DFT results

crystal	space group	functional	remark	energy relative to the R-3m structure [meV/atom]
Bi2Se2Te	No. 71	r2SCAN+D3(BJ)	-	67.68
BSe	Fm-3m	DFT-HSE06	doubtful: it includes the strain energy of another functional's geometry	1252